[DFT (PBEsol)] LiAg3 (Fm-3m, no. 225) (remark: doubtful: the cell and its end members may not have kept one structure): mixing energy relative to Li and Ag in the Im-3m structure = -132.6 meV/atom